{"formula": "La2NiPtO6", "sg": "P21/c", "xc": "r2SCAN+rVV10", "max. atomic spin moment ms [Bohr magnetons]": 1.620}
{"formula": "Zn4As5P3", "sg": "P1", "xc": "B1WC", "calculated bandgap [eV]": 2.05}
{"formula": "Pd3Ge4", "sg": "R-3m", "case": "Zn replacing Pd (next to 7 Ge and 1 Pd), sublattice concentration 1/12", "xc": "DFT-r2SCAN", "N(E) within ~0.4 eV of EF [states/eV per atom]": 0.370}
{"formula": "anti-PbCl2-type cesium sulfide", "case": "neutral Kr interstitial, 48-atom simulation cell", "xc": "GW (G0W0@r2SCAN)", "calculated widest band gap in the vicinity of the Fermi level [eV]": 3.609, "calculated HOMO-LUMO energy gap ΔEHL [eV]": 3.609}
{"formula": "MoVSe2Te2", "sg": "Pm", "case": "nanosheet, 3L", "xc": "rVV10", "N(E) within ~0.2 eV of EF [states/eV per atom]": 0.603, "spin polarisation of the electronic states near the Fermi level [%]": -25.52, "max. atomic spin moment ms [Bohr magnetons]": 0.693}
{"formula": "In2Al2PAs3", "sg": "Amm2", "case": "neutral As vacancy (site 1 of 2), 32-atom cell, from the pure elements", "xc": "DFT-r2SCAN", "formation energy [eV]": 3.46}
{"formula": "Cs2KRhCl6", "sg": "Fm-3m", "case": "(110)-oriented surface, 14.9 Å thick layer", "xc": "DFT-PBEsol", "IP [eV]": 5.29}
{"formula": "La5YP2As4", "sg": "C2/m", "xc": "DFT-r2SCAN", "calculated bandgap [eV]": 0.00}
{"formula": "BaV2O6", "sg": "C2/m", "case": "(010) surface, 7.5 Å film", "xc": "DFT-PBEsol", "CBM depth below vacuum [eV]": 3.72}
{"formula": "La6IrSn2", "sg": "P-62m", "xc": "DFT-PBEsol", "K0 [GPa]": 54}
{"formula": "BeZnTe2", "sg": "Pmc21", "xc": "DFT-PBEsol", "min. optical phonon freq. at Γ (imag. as negative) [1/cm]": 46.16}
{"formula": "AsSeCl", "case": "neutral As vacancy in a sheet, 36-atom cell", "xc": "PBEsol+D3(BJ)", "remark": "doubtful", "electron work function [eV]": 5.64}
{"formula": "germanium monosulfide", "case": "nanosheet", "xc": "DFT-HSE06", "a-axis lattice constant [angstrom]": 3.449, "out-of-plane distance between the outermost atoms [angstrom]": 1.338}
{"formula": "ZrMn6GaSn5", "sg": "P-6m2", "case": "neutral Sn interstitial, 39-atom cell, from the pure elements", "xc": "DFT-PBEsol", "formation energy [eV]": 4.66}
{"formula": "CsCrVCl6", "sg": "P312", "xc": "DFT-HSE06", "heat of formation [eV per atom]": -1.78}
{"formula": "Fe7Pt6", "sg": "R-3m", "xc": "MEAM (force field)", "GH [GPa]": 116.9, "Young's modulus (Voigt–Reuss–Hill average) [GPa]": 299.2, "C11 [GPa]": 382.6, "C12 [GPa]": 171.8, "C13 [GPa]": 136.2, "C33 [GPa]": 383.8}
{"formula": "SnSb3", "sg": "Pmm2", "case": "neutral vacant Sb site (next to 6 Sb), 32-atom simulation cell", "xc": "DFT-HSE06", "N(E) within ~0.4 eV of EF [states/eV per atom]": 0.399}
{"formula": "In8P4As3Sb", "sg": "P3m1", "case": "neutral In-on-As antisite (site 1 of 3), 48-atom cell, from the pure elements", "xc": "DFT-PBEsol", "remark": "doubtful", "formation energy [eV]": 2.00}
{"formula": "Au2Sn3", "sg": "P63/mmc", "case": "(0001)-oriented surface, 13.1 Å thick layer", "xc": "r2SCAN+rVV10", "electron work function [eV]": 4.25}
{"formula": "WSnS3Te", "sg": "Imm2", "case": "(110)-oriented surface, 10.5 Å thick layer", "xc": "vdW-DF2", "electron work function [eV]": 5.20}
{"formula": "Ti2PS2", "sg": "R-3m", "case": "nanosheet, 2L", "xc": "DFT-r2SCAN", "N(E) within ~0.2 eV of EF [states/eV per atom]": 0.465}
{"formula": "PdAuSn6Sb2", "case": "(100) slab, about 12 Å thick, orientation given in the ordered crystal's axes, with lead in place of the outermost tin", "xc": "DFT-PBEsol", "electron work function [eV]": 3.80}
{"formula": "SbTe", "sg": "P-3m1", "case": "Bi replacing Sb (site 1 of 3), sublattice concentration 1/24", "xc": "B1WC", "remark": "doubtful", "calculated widest band gap in the vicinity of the Fermi level [eV]": 0.293, "calculated HOMO-LUMO energy gap ΔEHL [eV]": 0.293}
{"formula": "BaNbRhAs2", "sg": "I-4m2", "xc": "DFT-PBEsol", "heat of formation [eV per atom]": -0.81}